Simulation summary

1. Pb(111)/fluorite-type CaF<sub>2</sub>(110) interface: r2SCAN+rVV10 (remark: this method failed a lab check: a work of adhesion's change between two substrates) work of separation W<sub>sep</sub> 0.34 J/m², effective work of adhesion min(W<sub>sep</sub>, 2γ_metal) 0.34 J/m², wetting angle θ 106 degrees
2. Nb<sub>3</sub>Si<sub>2</sub>(100) [P4/mbm]/YSi(111) [Cmcm] interface: r2SCAN+rVV10 work of separation W<sub>sep</sub> 2.77 J/m², shortest distance across the interface 2.41 angstrom, contact potential difference Φ(Nb<sub>3</sub>Si<sub>2</sub>) − Φ(YSi) -0.23 eV
3. RhTe(10-10) [P6<sub>3</sub>/mmc]/PtSe<sub>2</sub>(0001) [P-3m1] interface: r2SCAN+rVV10 work of separation W<sub>sep</sub> 0.31 J/m², shortest distance across the interface 3.22 angstrom, contact potential difference Φ(RhTe) − Φ(PtSe<sub>2</sub>) -0.13 eV
4. YOF(0001) [R-3m]/ZnO(0001)A [P6<sub>3</sub>mc] interface: r2SCAN+rVV10 work of separation W<sub>sep</sub> 1.20 J/m², shortest distance across the interface 1.89 angstrom, interfacial dipole energy 0.10 eV